BaPdZnAl (space group R3m), (11-20) surface, 4.4 Å film / DFT-r2SCAN / work function Φ: 3.07 eV
Sc2GaSn3(101) surface (space group I4_1/amd, tetragonal), 8.2 Å film / DFT-r2SCAN / work function Φ: 3.72 eV
Ti5Ta(10-10) surface (space group P-62m, hexagonal), 8.7 Å film / r²SCAN-L (remark: doubtful: the cells may differ in a second way, such as a distortion that only some of them made, so their differences needn't come from the stated change) / work function Φ: 3.21 eV
TiPdSi(110) surface (space group Pnma, orthorhombic), 6.4 Å film / DFT-PBEsol / work function Φ: 4.13 eV
Nb2WMo6(110) surface (space group C2/m, monoclinic), 8.4 Å film / WC / work function Φ: 3.70 eV
BaRh2In, (10-10) film, about 12 Å thick (on the ordered crystal's own axes), with Ir for the outermost Rh / DFT-r2SCAN / work function Φ: 3.09 eV
Ta2Au(100) surface (space group Fmmm, orthorhombic), 9.1 Å film / DFT-PBEsol / work function Φ: 4.20 eV
PbSnSe2 (space group R3m, rhombohedral), nanosheet, 4 layers / N12 (remark: doubtful) / work function Φ: 5.11 eV
Nb5Te4 (space group I4/m), (101) surface, 10.3 Å film / DFT-r2SCAN / work function Φ: 4.15 eV
HfRhAs (space group P-62m), (10-10) surface, 11.4 Å film / DFT-HSE06 / work function Φ: 3.70 eV
TaMo2S6 (space group Cm), sheet, 2 layers / rVV10 / work function Φ: 5.98 eV
Ti3RhPt2, (110)-oriented film, about 8 Å thick ({110} on the underlying tetragonal axes) / optPBE-vdW / work function Φ: 4.45 eV